Task: estimate the GGA-PBEsol result for Al1 In4 P5 [Cm, #8] (-2.25% strain along the [010] axis, no transverse cell relaxation).
Answer: electron band mass 0.09 m_0

Q: What does LAK give for MgFBr [P63/mmc] (+2.4% uniaxial strain along [1-100])?
A: The hole effective mass mh* harmonically averaged over directions is 1.584 m_0, the energy difference ΔE with respect to the unstrained lattice is 0.213 meV/atom and the tension-positive uniaxial stress is 0.125 GPa.

Task: estimate the DFT-LDA result for Ga1 In1 O6 Sc2 [R3, #146].
Answer: calculated band gap 3.77 eV

Task: estimate the MACE-MPA-0 (machine-learned potential) result for Pb2ZrTiO6 [P4/mmm] (started as P4/mmm) (remark: without LO-TO splitting).
Answer: highest Γ-point phonon frequency 749 cm⁻¹

Task: estimate the GGA-PBE result for B7 C1 Cr1 Mn1 [Pm, #6] (remark: doubtful: it includes the strain energy of another functional's geometry).
Answer: enthalpy of formation -0.15 eV per atom

Task: estimate the GGA-PBE result for MgZn2O3 [Cmc21] (Cmc21 order with 44% unlike pairs).
Answer: ΔE relative to the Cmc21 ordered structure (33% unlike pairs) -1.437 meV/atom

Task: estimate the GGA-PBEsol result for Ge1 Pt2 Si1 Ti2 [P-4m2, #115] (remark: doubtful).
Answer: average ε∞ 18.55 and long-wavelength index of refraction (isotropic average) 4.307

Task: estimate the MACE-MPA-0 (machine-learned potential) result for Mg1 O2 Zn1 [P3m1, #156] (uniaxial strain ∥ [11-20]: +3%).
Answer: mean atomic volume 12.4 Å^3/atom

Task: estimate the MEAM (force field) result for Co1 Fe1 Ni1 [P3m1, #156] (uniaxial strain ∥ [0001]: +2%).
Answer: mean atomic volume 11.4 Å^3/atom

Task: estimate the GGA-PBEsol result for Cu2 Mn1 S4 Ti1 [I-42m, #121] (remark: not the ground state; doubtful).
Answer: electron band mass 0.77 m_0

Task: estimate the WC result for CuPt-type InGaAs2.
Answer: relative energy E_rel (reference: P3m1 structure) -10.86 meV/atom

Q: What does PET-OMat-S (machine-learned potential) give for cubic Laves phase LuAl2 [Fd-3m, #227] (remark: without LO-TO splitting)?
A: The highest Γ-point phonon frequency is 411 cm⁻¹.

Q: What does GGA-PBE give for Hg1 N2 Si1 [P3m1, #156] (under 10 GPa)?
A: The lattice constant a is 3.055 Å, the lattice constant c is 5.885 Å, the ρ is 8.962 g/cc and the avg. NN distance rNN is 1.836 Å.

Q: What does rev-vdW-DF2 give for h-BN [P63/mmc] (-1.6% uniaxial strain along [11-20])?
A: The lattice constant a is 2.507 Å, the lattice constant c is 6.542 Å, the ρ is 2.338 g/cc, the avg. NN distance rNN is 1.436 Å, the shortest B nearest-neighbour distance is 1.436 Å and the first-shell B bond distance (max.) is 1.448 Å.
In the lab, unstrained BN (h-BN, P63/mmc) shows a = 2.504, c = 6.66 Å (298 K, X-ray structural analysis). In the lab, unstrained BN (layered, graphite-like, P63/mmc) shows a density of 2.25 g/cm³.

Q: What does GGA-PBEsol give for Ti2AlN [P63/mmc] (-2% biaxial strain in the (0001) plane)?
A: The strain along the (0001) plane normal is 1.207 %.

Q: What does GGA-PBEsol give for InScO3 [C2/m] (at 10 GPa)?
A: The mean atomic volume is 11.9 Å^3/atom.